Simulation summary

orthorhombic B8N3P4As (Pmm2), point defect Al_B (site 1 of 6), 1 out of 32 | hybrid DFT (HSE06) | substitution energy 0.25 eV
orthorhombic RuMgSi4 (Fmmm), point defect V_Mg⁰, 24 atoms per supercell | hybrid DFT (HSE06) | average DOS within approximately ±0.4 eV of the Fermi level 0.182 states/eV per atom
cubic SnNi2Nb (Fm-3m), point defect V_Ni⁰, 32 atoms per supercell | DFT (PBEsol) | average DOS within approximately ±0.4 eV of the Fermi level 0.700 states/eV per atom
hexagonal SrTe (P6_3/mmc) | optPBE-vdW (remark: doubtful: it includes the strain energy of another functional's geometry) | heat of formation -1.78 eV/atom